Calculated properties

We ran DFT (r2SCAN) on Br3 Cu2 Li1 [No. 44] and found that its ρ is 4.44 g/cm3, its ΔE vs. competing phases is 37 meV atom⁻¹ and its cohesive energy is 3.02 eV atom⁻¹.

When Hf8 O32 Si7 Ti1 [No. 121] is calculated with r2SCAN+rVV10, the ρ is 6.95 g/cm3, the ΔE vs. competing phases is 19 meV atom⁻¹ and the cohesive energy is 7.32 eV atom⁻¹.

We ran DFT (r2SCAN) on Cd1 Nb3 [No. 223] and found that its ρ is 8.82 g/cm3, its cohesive energy is 4.93 eV atom⁻¹ and its total DOS at the Fermi energy is 1.307 per eV per atom.

When O8 Sn1 Ta2 Zn1 [No. 3] is calculated with DFT (r2SCAN), the ρ is 8.15 g/cm3, the ΔE vs. competing phases is -2 meV atom⁻¹ and the cohesive energy is 6.18 eV atom⁻¹.

When Ag2 F12 Sc1 Y1 [No. 2] is calculated with r2SCAN+rVV10, the ρ is 4.32 g/cm3 and the cohesive energy is 4.35 eV atom⁻¹.

When Lu1 Pt1 Si1 [No. 109] is calculated with DFT (r2SCAN), the ρ is 11.48 g/cm3, the ΔE vs. competing phases is 69 meV atom⁻¹, the cohesive energy is 6.09 eV atom⁻¹ and the total DOS at the Fermi energy is 0.45 per eV per atom.

We ran DFT (r2SCAN) on PbMgS2 [R-3m] and found that its ρ is 5.55 g/cm3 and its ΔE vs. competing phases is 67 meV atom⁻¹.

When (HF)(NF3) [P21] is calculated with rev-vdW-DF2, the ρ is 1.84 g/cm3 and the ΔE vs. competing phases is 2 meV atom⁻¹.